When Mg14CdZnO16 [I4/mmm] is calculated with HSE06, the mean atomic volume is 9.6 Å^3/atom. We ran HSE06 on Zn$_{2}$BaO$_{3}$ [Cmc2$_{1}$] and found that its calculated E$_{g}$ (direct) is 3.54 eV, its crystallographic density D$_{x}$ is 5.82 g/cc and its ΔE vs. competing phases is 9 meV atom⁻¹.